SCAN+rVV10 predicts that Ti3CrSi4 (R-3m) has a DOS within ~0.2 eV of EF of 0.497 states/eV per atom. DFT (PBEsol) gives Ba₂TcO₄ (I4/mmm, no. 139) a DOS within ~0.2 eV of EF of 0.360 states/eV per atom. DFT (r2SCAN) gives Ir₈Ag (I4/mmm, no. 139) a DOS within ~0.2 eV of EF of 1.063 states/eV per atom. BEEF-vdW gives antiperovskite Yb₃AlC (Pm3̄m, no. 221) a DOS within ~0.2 eV of EF of 1.622 states/eV per atom. DFT-LDA predicts that GePbC (I41md) has a DOS within ~0.2 eV of EF of 0.477 states/eV per atom. r2SCAN+D3(BJ) predicts that Mo₂SnSe₆ (Cm, no. 8) (-2.4% (001) biaxial strain) has a DOS within ~0.2 eV of EF of 0.296 states/eV per atom, a strain energy of 8.284 meV per atom and a mean in-plane stress σ∥ (positive = tensile) of -2.557 GPa. HSE12s gives HfZrTaSe6 (R3) a DOS within ~0.2 eV of EF of 0.341 states/eV per atom. vdW-DF-cx predicts that PtNi₂Cu₂Al₅ (P4mm, no. 99) has a DOS within ~0.2 eV of EF of 0.313 states/eV per atom. LDA (VWN) gives MgSmPd₄In₂ (R3̄m, no. 166) a DOS within ~0.2 eV of EF of 2.166 states/eV per atom, a spin polarisation in the vicinity of the Fermi level of 78.05 % and a largest on-site spin moment of 5.497 μB. WC predicts that MoAu₇ (P6̄m2, no. 187) has a DOS within ~0.2 eV of EF of 0.639 states/eV per atom. optB88-vdW predicts that HfZrPtCo (F-43m) has a DOS within ~0.2 eV of EF of 1.070 states/eV per atom, an average electron speed at the Fermi level of 3.992 10⁵ m/s, a spin polarisation in the vicinity of the Fermi level of -7.89 % and a largest on-site spin moment of 0.635 μB. TPSS gives Pt₃Te₂ (R32, no. 155) a DOS within ~0.2 eV of EF of 0.313 states/eV per atom. Measurements on CoAl (Pm-3m) find a Young's modulus of 294 GPa (B2). DFT (PBEsol) gives B2 CoAl (Pm-3m) a DOS within ~0.2 eV of EF of 0.461 states/eV per atom, an average electron speed at the Fermi level of 2.819 10⁵ m/s, a Voigt–Reuss–Hill shear modulus of 118.9 GPa, an aggregate Young's modulus Y (VRH) of 296.4 GPa, a C11 of 303.4 GPa and a C12 of 139.7 GPa. HISS gives CoFe₇ (Fm3̄m, no. 225) a DOS within ~0.2 eV of EF of 0.510 states/eV per atom, a spin polarisation in the vicinity of the Fermi level of -55.18 % and a largest on-site spin moment of 3.219 μB. SCAN gives Ti₂N₂Se (P6₃/mmc, no. 194) (constrained to the Hf₂N₂Se lattice) a DOS within ~0.2 eV of EF of 0.161 states/eV per atom. r2SCAN+SOC gives Ta₇Ru (I4/mmm, no. 139) a DOS within ~0.2 eV of EF of 0.841 states/eV per atom. DFT (PBEsol) gives NbW (Amm2, no. 38) ([001] axis strained uniaxially by +0.8%) a DOS within ~0.2 eV of EF of 0.614 states/eV per atom, a strain energy of 0.621 meV per atom and a σ_uniaxial (tensile > 0) of 1.535 GPa. hybrid DFT (HSE06) predicts that MgCuAgZn₆ (Cm, no. 8) has a DOS within ~0.2 eV of EF of 0.210 states/eV per atom. DFT-LDA gives KLiAuAs (R3m) (on the lattice of KLiTlAs) a DOS within ~0.2 eV of EF of 0.157 states/eV per atom and an average electron speed at the Fermi level of 5.036 10⁵ m/s. r2SCAN-L predicts that ZrNb₂Ti₃Ge₂Si (Amm2, no. 38) has a DOS within ~0.2 eV of EF of 0.346 states/eV per atom. HSEsol predicts that Os₆BSi₂ (P6̄2m, no. 189) has a DOS within ~0.2 eV of EF of 0.469 states/eV per atom. WC gives TiPtSn (P6₃/mmc, no. 194) (constrained to the TiPtAl lattice) a DOS within ~0.2 eV of EF of 0.708 states/eV per atom. PBEsol+U gives TbPtC₂ (Amm2, no. 38) a DOS within ~0.2 eV of EF of 0.307 states/eV per atom, an average electron speed at the Fermi level of 3.842 10⁵ m/s, a spin polarisation in the vicinity of the Fermi level of 33.52 % and a largest on-site spin moment of 5.949 μB. DFT (r2SCAN) predicts that Al₂Cu₃ (R3̄m, no. 166) has a DOS within ~0.2 eV of EF of 0.231 states/eV per atom.